| Formula | Symmetry | System | Method | Remark | Result |
|---|---|---|---|---|---|
| Cd–Au pair (neutral atoms, isolated) | - | lowest-energy state found, separate α and β spatial orbitals | scalar-relativistic r²SCAN | spin-contaminated, so the true ground state's may differ | number of excess majority-spin electrons at a distance of 0.5 Å 1 |
| wurtzite ZnO | P63mc | F in an interstitial position, at the chemical-potential limit giving the lowest formation energy, Δμ(F) = -2.81 eV (elemental reference) | r²SCAN with HSE06 band edges + a polaron self-interaction correction | a lower state may be missing; not checked against measurements | energy of formation for net charge 0 with the electron chemical potential at the VBM 2.99 eV |
| adsorbate-free Mo(110) | - | N atom (in CH3N; bonded to C, and to 3 Mo of the surface) of the adsorbed product of the step NMe2* → NMe* + CH3* (earlier: NMe2 is adsorbed alone), surface concentration Γ = 0.89 nm⁻² | r²SCAN ΔSCF on r²SCAN+rVV10 geometries | its lab check passed, but had no case like this; the product may have lower forms | N 1s binding energy (referenced to the Fermi level, calibrated to one measured line) 397.30 eV |
| alpha-quartz SiO2 | P3221 | Si-site C, charge +1, spin 1/2, about C1 symmetry, nucleus: Si with 4 O at 1.61 to 1.62 Å, 4.15 Å from the atom with the most spin | r²SCAN on HSE06 geometries | the isotropic part lacks core polarization | isotropic ²⁹Si hyperfine parameter A_iso -0.81 MHz; ²⁹Si dipolar hyperfine coupling T (A∥ = a_iso + 2T) -0.36 MHz |
| H-covered In0.5Ga0.5P(001)-2×2 | - | band of the rock of PH2 bonded to P (one mode per cell) at the reacting site after the step PH3(g) + H* → PH2* + H2(g) (at a surface P atom; with one H on each dimer), computational cell 1.3 nm² in area | r²SCAN+rVV10 | not checked against measurements; the product may have lower forms | IR intensity per cell with the field normal to the surface 0.1 km/mol |
| an interstitial O2 molecule in amorphous In-Ga-Zn oxide (In:Ga:Zn = 2:3:1) | - | at a site beside a void where it rests at charge 0 as a triplet O2 molecule, with O bonded to no metal, and O bonded to no metal, Fermi level at the conduction band minimum, against O2 gas | r2SCAN | a learned potential made the glass; not checked against measurements, and a related check on crystals missed; without dispersion; one site in one model | formation energy in charge state 0 0.70 eV; formation energy in charge state -2 -0.16 eV |
| amorphous multicomponent oxide with In, Ga and Zn cations in a mole ratio of 1:1:4 | - | Zn atom (bonded to 5 O; 3.94 Å from the defect) at interstitial H (charge -1; as H on metal; nearest metals Ga at 1.5 Å, Ga at 2.3 Å, Zn at 2.5 Å, Zn at 3.0 Å and Ga at 3.1 Å) | HSE06 on r²SCAN geometries | such values missed their lab check; a learned potential made the glass; usually not the lowest form at this charge | zinc-67 quadrupolar coupling C_Q 15.3 MHz |
| amorphous In-Ga-Zn oxide (In:Ga:Zn = 1:2:1) | - | hydroxyl's O at interstitial H (charge +1) | LAK on r²SCAN geometries | such values missed their lab check; a learned potential made the glass; some sites include a lasting rearrangement of the glass | ¹⁷O C_Q magnitude (mean of 15 sites) 6.18 MHz; minimum absolute nuclear quadrupole coupling constant C_Q of oxygen-17 among 15 sites 5.12 MHz; maximum magnitude of the ¹⁷O quadrupolar coupling constant C_Q over 15 sites 7.33 MHz; spread (1 s.d.) in the absolute value of the nuclear quadrupole coupling constant C_Q of ¹⁷O among 15 sites 0.65 MHz |
| a-Si:H with C_H = 10 at.% (simulation cell: H12Si108) | - | one NH3 molecule | PBE0-D3(BJ) on r²SCAN+rVV10 geometries | not checked against measurements; a learned potential made the glass; for the intact gas, which may also react with the glass; in some cells the gas only turns or shifts at the saddle, or the barrier is only a lower bound for its path, or a lower path may be missing, or the top is approximate, as no saddle converged, or what the saddle joins is unconfirmed, or another electronic state may be lower, or counted from a lower form of the glass | 5-cell median of the bottleneck energy on the easiest diffusion path through the glass, relative to the most stable site 4.00 eV |
| hydroxylated monoclinic ZrO2(-111), with 4.5 bridging OH per nm² | - | reaction O-H* + Ru(tmm)(CO)3 → O-Ru(CO)3(tmm·H)* (Ru(tmm)(CO)3 = tricarbonyl(trimethylenemethane)ruthenium) at a full inhibitor layer of 3-hexyne (bound by hexyne + H* → C6H11*; 3.0 per nm²), 1.33 nm² cell, gas at 10 Pa | transition-state theory on HSE06-D3(BJ)//r²SCAN+rVV10 | not checked against measurements; a higher saddle may lie on the way; with estimated vibrations | Arrhenius activation energy of the reaction from the adsorbed state at 250 °C 3.59 eV; decadic logarithm of the rate coefficient in s⁻¹ for reaction out of the adsorbed state at 250 °C -21.4; common logarithm of the rate coefficient for the reverse process (per second) at 250 °C 6.5; log10 of the forward rate per site in s⁻¹ at 250 °C, ignoring the reverse reaction -31.7 |
| Ru2Al3 | I4/mmm | missing Al atom, Wyckoff position 4e (Al) | r²SCAN + dilute-defect thermodynamics | not checked against measurements | effective defect formation energy in the stoichiometric compound at low temperature 2.38 eV |
| SiO* on Si-terminated t-WSi2(112) | - | - | rev-vdW-DF2 | - | change in zero-point energy upon adsorption 0.04 eV; net QTAIM charge on the adsorbate -0.84 e; adsorbate-induced work function change, one adsorbate per 1.24 nm² 0.16 eV; highest adsorbate normal-mode frequency (harmonic approximation) 627 cm-1 |
| single Mn atom on freestanding 1T-PtS2 monolayer with two S vacancies at nearest sites on opposite faces | - | - | r²SCAN+rVV10 | this method missed its lab check; the empty opening is metastable; a lower state that displaces an atom of the sheet isn't counted | binding energy at the global-minimum site with respect to the free atom, positive if bound 4.11 eV; lowest-energy-site energy with respect to bulk manganese -0.66 eV; energy of the most strongly bound site measured from the adatom state on the pristine sheet -1.24 eV |
| gas-phase dissociation SiMe(NC4H8) → SiMe + NC4H8 | - | ligand: pyrrolidino | r²SCAN-D4//ωB97X-D3(BJ) | not checked against measurements | dissociation energy at 0 K 3.74 eV |
| layer of Rh adatoms on the Rh(211) surface | - | slab area 1.07 × 10⁻¹⁴ cm² per cell | RPBE//rev-vdW-DF2 | not checked against measurements | average formation energy per adsorbate at a coverage of 0.9 nm⁻², relative to bulk Rh 0.34 eV; average formation energy per adsorbate at a coverage of 5.6 nm⁻², relative to bulk Rh 0.02 eV; average formation energy per adsorbate at a coverage of 11.2 nm⁻², relative to bulk Rh 0.01 eV; average formation energy per adsorbate at a coverage of 16.9 nm⁻², relative to bulk Rh 0.01 eV |
| Sn-substituted beta-Ga2O3 (C2/m, Ga-site fraction 1.67%, dopant concentration 6.3×10²⁰ cm⁻³) | - | neutral impurity under periodic boundary conditions, site surrounded by 6 O, site-symmetry group m (Cs), cell held at the undoped r2SCAN lattice, without spin-orbit coupling | LAK on r²SCAN geometries | not checked against measurements | Fermi level relative to the conduction band minimum 0.812 eV |
| Al3Sc | Pm-3m | H in an interstitial position, additional low-lying site, H in 6-fold Al coordination, offset by 2.04 Å from the nearest unrelaxed Al position | r2SCAN | rough, from a coarse k-mesh | relaxation volume 2.7 Å^3 |
| amorphous InGaZnO4 cooled from the melt at 270 K/ps | - | O atom (bonded to 2 In and 1 Ga; 3.09 Å from the defect) at an O vacancy (charge 0; the missing O was bonded to 1 In and 2 Ga; nearest metals Ga at 1.4 Å, Ga at 1.5 Å, In at 2.3 Å, In at 3.3 Å and In at 3.7 Å) | LAK on r²SCAN geometries | such values missed their lab check; a learned potential made the glass; includes a lasting rearrangement of the glass | C_Q (e²qQ/h) of ¹⁷O 4.79 MHz |
| tetragonal (P42/nmc) HfO2 with Lu on 12.5% of the cation sites and Nb on 12.5% of the cation sites | - | stress-free, one quasi-random Hf24Lu4Nb4O64 cell | LDA | not checked against measurements | calculated Eg (counting any defect levels) 3.03 eV |
| SiC | F-43m | interstitial Cu at the antiphase boundary on (110), after shear displacement parallel to the boundary plane, starting from the ideal structure, defect charge q = +1 | r2SCAN | - | shortest interatomic distance from Cu at its lowest-energy position in the fault 1.936 Å; nearest-neighbor distance of Cu far from the fault 1.966 Å |
| bare Al(111) | - | O atom (in Cl2MoO; bonded to Mo, and to Al of the surface) of the adsorbed product of the step MoO2Cl2 → MoOCl2* + O*, coverage 0.91 per nm² | r²SCAN on r²SCAN+rVV10 geometries | the product may have lower forms | net Bader charge of the oxygen atom in the ground state -1.25 e; final-state partial charge on O from Bader analysis, including the charge of the core hole -0.82 e; ΔN_Bader of the adsorbate (core-hole state minus ground state, overestimates charge transfer) 0.79 |
| wurtzite-structure AlN with 41.7% of its cation sites occupied by Sc | - | (0001) film, biaxial strain ε = +1%, one quasi-random cation arrangement in an Al28Sc20N48 cell | LDA | not checked against measurements | unit-cell parameter a 3.335 Å; cell length c 4.728 Å |
| β-Si3N4(0001) with 6.0 OH and 6.0 NH per nm² | - | reaction N-H* + butanal → N-(butanal·H)*, 1.50 nm² cell | HSE06-D3(BJ)//r²SCAN+rVV10 | r2SCAN+rVV10 missed its lab check on barriers; a lower path may exist; the slab has a lower form | activation energy from the adsorbed state 2.34 eV; transition-state level, with the zero of energy at the separated reactants 1.59 eV |
| amorphous multicomponent oxide with In, Ga and Zn cations in a mole ratio of 1:4:1 | - | O atom (bonded to 1 In and 3 Ga; to 1 In and 2 Ga without the defect; 2.70 Å from the defect) at an O vacancy (charge +2; the missing O was bonded to 1 In and 2 Ga; nearest metals Ga at 2.1 Å, Ga at 2.3 Å, Ga at 2.5 Å, In at 2.9 Å and Ga at 2.9 Å) | r2SCAN | not checked against measurements; a learned potential made the glass; without the cell's charged background, about 0.2 eV higher per unit of positive charge; with the core hole its sign may differ | initial-state O 1s core-level binding energy shift relative to the O average in the defect-free film -0.04 eV; defect-induced initial-state shift in the O 1s binding energy of the same atom 0.32 eV |